DFT results

compound; space group; case; theory; work function [eV]
MgRh intermetallic; -; (110) surface slab, approximately 11 Å thick, with Ir on the outermost Rh sites; GGA-PBEsol; 4.41
TiSi (titanium silicide); Cmmm, No. 65; (010) facet, 16.7 Å thick layer; GGA-PBE; 3.57